Simulation summary

amorphous Al$_{0.42}$Y$_{0.33}$Hf$_{0.25}$O$_{1.63}$ was studied in r²SCAN with HSE06's shift (remark: a learned potential made the glass), where its theoretical Tauc gap equals 5.66 eV and its refractive index at 633 nm equals 1.896.
amorphous Si$_{0.42}$Ge$_{0.27}$Se$_{0.26}$Te$_{0.05}$ was studied in r²SCAN with HSE06's shift (remark: a learned potential made the glass; this method failed a lab check: Tauc gap, between like materials), where its theoretical Tauc gap equals 1.03 eV.
Within r²SCAN with HSE06's shift, amorphous La58Ba42 oxide (remark: a learned potential made the glass) is found to have a theoretical Tauc gap of 4.35 eV and a refractive index at 633 nm of 2.016.
amorphous Hf$_{0.54}$Al$_{0.35}$Ba$_{0.11}$O$_{1.72}$ was studied in r²SCAN with HSE06's shift (remark: a learned potential made the glass), where its theoretical Tauc gap equals 5.69 eV and its refractive index at 633 nm equals 1.918.
Within r²SCAN with HSE06's shift, amorphous Se$_{0.59}$Sb$_{0.32}$Ge$_{0.09}$ (remark: a learned potential made the glass) is found to have a refractive index at 1550 nm of 3.153.
Within r²SCAN+rVV10, amorphous Te$_{0.49}$Se$_{0.3}$Si$_{0.21}$ (remark: a learned potential made the glass) is found to have a density of 4.482 g/cm³, a Young's modulus of 14.9 GPa, a mean coordination of 2.46, a mean bond length of 2.502 Å and a formation energy of -0.122 eV/atom.
amorphous Si58H42 at 1.776 g/cm³ was studied in r²SCAN (remark: a learned potential made the glass), where its static dielectric constant equals 9.29.
amorphous Ge$_{0.37}$S$_{0.3}$In$_{0.2}$Te$_{0.13}$ was studied in r²SCAN with HSE06's shift (remark: a learned potential made the glass; this method failed a lab check: Tauc gap, between like materials), where its theoretical Tauc gap equals 0.481 eV.
amorphous Si$_{0.59}$Y$_{0.41}$O$_{1.79}$ was studied in HSE (remark: a learned potential made the glass), where its theoretical gap with tail states equals 5.87 eV.
Within r²SCAN+rVV10, amorphous silicon calcium oxynitride (Ca/(Si+Ca) = 0.22, N/(N+O) = 0.25) (remark: a learned potential made the glass) is found to have a density of 2.718 g/cm³, a Young's modulus of 107 GPa, a mean coordination of the cations of 4.44, a mean bond length of 1.894 Å and a formation energy of -2.55 eV/atom.
amorphous Hf$_{0.51}$Si$_{0.28}$Ta$_{0.21}$O$_{2.1}$ was studied in r²SCAN+rVV10 (remark: a learned potential made the glass), where its density equals 6.814 g/cm³, its Young's modulus equals 98.9 GPa, its mean coordination of the cations equals 5.37, its mean bond length equals 1.964 Å and its formation energy equals -3.31 eV/atom.
Within r²SCAN with HSE06's shift, amorphous Si$_{0.72}$Zr$_{0.23}$P$_{0.05}$O$_{2.02}$ (remark: a learned potential made the glass) is found to have a theoretical Tauc gap of 6.07 eV and a refractive index at 633 nm of 1.589.
Within r²SCAN+rVV10, amorphous Zr$_{0.3}$Hf$_{0.28}$Si$_{0.22}$Ti$_{0.2}$O$_2$ (remark: a learned potential made the glass) is found to have a density of 5.690 g/cm³, a Young's modulus of 121 GPa, a mean coordination of the cations of 5.67, a mean bond length of 2.005 Å and a formation energy of -3.43 eV/atom.
Within r²SCAN with HSE06's shift, amorphous In70Al16Ga14 oxide (remark: a learned potential made the glass) is found to have a refractive index at 633 nm of 2.024.
Within r²SCAN+rVV10, amorphous Y68Zr18Ta14 oxide (remark: a learned potential made the glass) is found to have a density of 5.733 g/cm³, a Young's modulus of 112 GPa, a mean coordination of the cations of 6.31, a mean bond length of 2.222 Å and a formation energy of -3.70 eV/atom.
amorphous Al$_{0.67}$Hf$_{0.27}$Y$_{0.06}$O$_{1.64}$ was studied in r²SCAN+rVV10 (remark: a learned potential made the glass), where its density equals 5.456 g/cm³, its Young's modulus equals 149 GPa, its mean coordination of the cations equals 5.23, its mean bond length equals 1.949 Å and its formation energy equals -3.41 eV/atom.
amorphous In$_{0.33}$Ga$_{0.29}$Zn$_{0.21}$Sn$_{0.17}$O$_{1.48}$ was studied in r²SCAN (remark: a learned potential made the glass), where its static dielectric constant equals 13.9.
Within r²SCAN+rVV10, amorphous Hf76Y18La6 oxide (remark: a learned potential made the glass) is found to have a density of 8.701 g/cm³, a Young's modulus of 145 GPa, a mean coordination of the cations of 6.53, a mean bond length of 2.176 Å and a formation energy of -3.78 eV/atom.
amorphous Nb$_{0.54}$Ti$_{0.46}$O$_{2.27}$ was studied in r²SCAN (remark: a learned potential made the glass), where its static dielectric constant equals 25.9.
Within r²SCAN, amorphous Zn$_{0.75}$W$_{0.14}$Si$_{0.11}$O$_{1.39}$ (remark: a learned potential made the glass) is found to have a static dielectric constant of 11.6.
amorphous As33Ga12Se31Te24 was studied in r²SCAN+rVV10 (remark: a learned potential made the glass), where its density equals 4.932 g/cm³, its Young's modulus equals 21.4 GPa, its mean coordination equals 2.69, its mean bond length equals 2.519 Å and its formation energy equals -0.115 eV/atom.
amorphous Si-C-N (20 at.% C and 19 at.% N, balance Si, ρ = 2.745 g/cm³) was studied in r²SCAN with HSE06's shift (remark: a learned potential made the glass; this method failed a lab check: refractive index), where its refractive index at 633 nm equals 3.146.
amorphous Zn$_{0.5}$Sn$_{0.21}$In$_{0.2}$Hf$_{0.09}$O$_{1.4}$ was studied in r²SCAN (remark: a learned potential made the glass), where its static dielectric constant equals 14.3.
amorphous silicon-hydrogen (54 at.% Si and 46 at.% H, ρ = 1.848 g/cm³) was studied in r²SCAN+rVV10 (remark: a learned potential made the glass), where its Young's modulus equals 55.1 GPa, its mean coordination equals 4.00, its mean bond length equals 2.331 Å, its formation energy equals 0.155 eV/atom and its pressure equals 2.5 GPa.